Calculated properties

- unsupported (110) nanosheet of 10 cation layers taken from cubic rock-salt MgO (Fm-3m), both faces substituted, each with 2 × (NH instead of O) per 50 Å², 2×2 cell: one-shot HSE06 on r2SCAN+rVV10 orbitals and geometries (remark: not checked against measurements; sensitive to the arrangement of H) ionization potential change ΔI compared with the bare slab (bulk valence band top to vacuum level, both faces averaged) 0.17 eV
- amorphous Al₂O₃ (7.2 F nm⁻²), reaction Al* + 3 F* + 2 SiCl4(g) → Al vacancy + AlFCl2(g) + 2 SiFCl3(g) at a top Al atom (originally bonded to 2 O and 2 F), 1.11 nm² supercell: r2SCAN+rVV10 (remark: this method missed its lab check on which materials etch; one patch of a glass that a learned potential made; the surface is metastable, as it has a lower form) total reaction energy per atom removed 2.67 eV
- an isolated pair of neutral Cr and Rb atoms, lowest electronic state found, spin-unrestricted: scalar-relativistic CCSD(T) (remark: unlike r2SCAN's) Nα − Nβ at R = 0.35 Å 1
- amorphous Ta₂O₅ with 4.7×10¹⁴ OH/cm², (1-ethyl-1,4-cyclohexadiene)(ethylbenzene)ruthenium adsorbed, surface cell area 1.27 nm²: transition-state theory on r2SCAN+rVV10 (remark: not checked against measurements; one patch of a glass that a learned potential made; the slab has a lower form) Arrhenius E_des for intact molecular desorption at 250 °C 1.35 eV, log₁₀ of the Arrhenius prefactor for desorption of the intact molecule, in s⁻¹, at 250 °C 18.5, 150 °C rate constant for desorption as the intact molecule, as log10(k/s⁻¹) 2.4, 250 °C rate constant for desorption as the intact molecule, as log10(k/s⁻¹) 5.5, 350 °C rate constant for desorption as the intact molecule, as log10(k/s⁻¹) 7.6, 450 °C rate constant for desorption as the intact molecule, as log10(k/s⁻¹) 9.1
- a-SiOCN containing 11 at.% H (Si₄₀O₄₀N₁₈C₁₀H₁₄ cell), one CH4 molecule, at one cell's bottleneck, in a ring of 9 Si, 2 C, 4 N and 3 O atoms, centred 1.66 Å from the nearest atom of the undisturbed glass, closest contact H to H 1.79 Å: transition-state theory on r2SCAN+rVV10 (remark: not checked against measurements; the glass is a bond-switching model; may hold only below about 10^5 Pa; uncertain by an order of magnitude or more; a real film may be far more permeable) log10 of that cell's dilute-gas permeability in mol/(m s Pa) at 25 °C -42.7
- amorphous In-Ga-Zn oxide (In:Ga:Zn = 1:3:2), Zn atom (neighbours O at 1.88, 1.95, 1.96 and 2.27 Å; nearest metal Ga at 2.94 Å; 4.4 Å from the defect) at an O vacancy (charge +1; the missing O was bonded to 3 Ga; nearest metals Ga at 1.7 Å, Ga at 1.9 Å, Ga at 2.2 Å, Ga at 3.4 Å and Ga at 3.5 Å): HSE06 on r2SCAN geometries (remark: a learned potential made the glass; this form is never the stable one in HSE06) s-orbital spin population in the atom's PAW sphere 0.001 electrons, p-electron spin moment of the atom within its PAW sphere 0.001 electrons, on-site d spin population (PAW sphere) 0.001 electrons
- amorphous 10:1:1 indium-gallium-zinc oxide, O atom (bonded to 3 In; to 3 In and 1 Ga without the defect; 2.55 Å from the defect) at an O vacancy (charge +2; the missing O was bonded to 2 In and 1 Ga; nearest metals In at 2.0 Å, In at 2.2 Å, Ga at 2.3 Å, In at 3.6 Å and Zn at 3.8 Å): LAK on r2SCAN geometries (remark: such values missed their lab check; a learned potential made the glass; includes a lasting rearrangement of the glass) ¹⁷O C_Q -3.92 MHz
- gas-phase Nb(OH)₂⁺ production via e⁻ + Nb(OH)₃ → Nb(OH)₂⁺ + OH + 2e⁻: CCSD(T)//ωB97X-D3(BJ) (remark: not checked against measurements; a ground state's spin is unsure) thermochemical threshold at 0 K 11.75 eV
- SiC (P63mc), Ti on Si's site at the C core of the basal 90° Shockley partial, 4H polytype, Burgers vector 1/3⟨1-100⟩, line along ⟨11-20⟩, glide plane (0001), core structure: glide set, with the double-period reconstruction, one defect per 12.3 Å of line: r2SCAN (remark: this method missed its lab check in Si) defect–dislocation interaction energy at defect charge q = 0, with attraction counted as positive 0.74 eV
- clean (110) surface of molybdenum in comparison with amorphous SiO₂ bearing 4.1 OH per square nanometer, initial uptake of MoO2Cl2 after the inhibitor butyl(dimethylamino)dimethylsilane (100 Pa; a full layer wherever it stays), gas-phase precursor at a pressure of 10 Pa: transition-state theory on rev-vdW-DF2//r2SCAN+rVV10 (no better than guessing on published processes) (remark: this method missed its lab check on sticking probabilities; first steps on ideal surfaces, not a film's selectivity; one patch of a glass that a learned potential made; the slab has a lower form; this approach missed its lab check on selectivity; uptake on Mo(110) is rough; uptake on SiO2 may be too high) decadic logarithm of the uptake rate ratio r(Mo(110))/r(SiO₂) at 250 °C 9.7, decadic logarithm of the uptake rate ratio r(Mo(110))/r(SiO₂) at 400 °C 8.5
- bare copper(111), reaction NMe3 → C3H8N* + H* (by C-H scission; NMe3 = trimethylamine), surface cell area 0.88 nm²: RPBE//r2SCAN+rVV10 (remark: r2SCAN+rVV10 missed its lab check on barriers) activation energy Ea referenced to the adsorbed state 0.98 eV, apparent activation energy relative to the separated reactants 1.21 eV
- Mo(HF)NF adsorbate on the mixed molybdenum/nitrogen termination of beta-Mo₂N(001): optB88-vdW//rev-vdW-DF2 (remark: the same calculation in rev-vdW-DF2 missed its lab check; some starts fell apart, so it may be short-lived) formation energy taking Mo(s), HF(g), NH₃(g) and H₂(g) as the reference states -1.24 eV
- V(NH₂)₂⁺ + NH₂⁻ channel in the electron-impact ion-pair dissociation of gas-phase V(NH₂)₃: B2GP-PLYP-D3(BJ)//ωB97X-D3(BJ) (remark: not checked against measurements) thermochemical threshold at 0 K 9.65 eV
- one tin atom on free-standing graphene with a six-atom hole (one ring) whose 6 rim atoms each carry one fluorine atom, at the saddle point for penetration through the sheet: r2SCAN+rVV10 (remark: the highest hop lies on one face, not in the crossing) deformation energy, E_def, of the 2D sheet 2.92 eV
- SiH3N(CH3)2 adsorbed on Ni/Si-terminated NiSi(111): rev-vdW-DF2 (remark: some starts fell apart, so it may be short-lived) nearest-neighbour N_ads–Si_surf distance 2.02 Å, C–N bond length in the adsorbate 1.50 Å, N–Si bond length in the adsorbate 1.85 Å, max. Si-H bond length (adsorbate) 1.50 Å
- polar o-phase (Pca21) Hf₀.₅Zr₀.₅O₂ (100) film with 6 layers of metal ions and vacuum on both sides, [001] polar axis, Hf and Zr on alternating atomic planes, H₂O adsorbed on both surfaces at 4 per 26 Å² each: HSE06 on r2SCAN+rVV10 geometries (remark: this method missed its lab check; some molecules are loosely bound and turn easily; sensitive to the arrangement of H; the k-mesh can miss a band edge) ionisation energy from the bulk band edge (polarisation's positive face) 6.28 eV, ionization energy from the bulk VBM at the negative polar surface 6.57 eV